Calculated properties

| Formula | Case | Theory | Remark | Minimum Ti–N bond length [Å] | Largest bond length d(Ti–N) [Å] | Ti–N(ads) bond length [Å] |
|---|---|---|---|---|---|---|
| bare TiN(100) surface | surface Ti atom (bonded to 5 N, and to N of the adsorbate; 0.2 Å above the adsorbate-free surface's top heavy atom) beside the adsorbed product of the step SiMe3(NHSiMe3) → SiMe3* + NHSiMe3*, surface coverage 0.86 nm⁻² | r2SCAN+rVV10 | the program warned about the relaxation's electronic state; the product may have lower forms | 2.11 | 2.28 | 1.98 |